First-principles data

full matrix elements in PBEsol, on HSE06's bands predicts that defect chalcopyrite CdGa$_2$Se$_4$ has a mobility of electrons from a full-matrix-element calculation of 500 cm² V⁻¹ s⁻¹.